| Formula | Symmetry | Functional | Atomic volume [A^3/atom] |
|---|---|---|---|
| cubic Zr2RhZn | Fm-3m | PBEsol | 17.6 |
| monoclinic ordered Ta0.25Nb0.75AsO | Cm | r2SCAN | 20.1 |